{"formula": "F-doped Au Σ5 (310)[001] symmetric tilt grain boundary (fcc)", "case": "one solute atom per 0.54 nm²", "xc": "DFT-r2SCAN", "remark": "not checked against measurements", "free-surface segregation energy from a substitutional site in bulk Au (negative if bound) (solute left where the cleavage finds it) [eV]": -0.48}